First-principles data

| Compound | Symmetry | Case | Method | Remark | Isotropic ²⁷Al HFCC [MHz] | b(²⁷Al) = (A∥ − A_iso)/2 [MHz] |
|---|---|---|---|---|---|---|
| wurtzite AlN | P63mc | Y on Al's site next to interstitial N, charge 0, spin 1/2, about Cs symmetry, nucleus: Al with 5 N at 1.88 to 1.91 Å, 1.9 Å from the atom with the most spin | DD-PBE0 on HSE06 geometries | the isotropic part lacks core polarization | -11.8 | 0.99 |
| α-Al2O3 | R-3c | Ga on Al's site next to La on Al's site, charge +1, spin 1/2, about C1 symmetry, nucleus: Al with 6 O at 1.85 to 1.98 Å, 1.87 Å from the atom with the most spin | HSE06 hybrid DFT | the isotropic part lacks core polarization | -13.8 | 0.80 |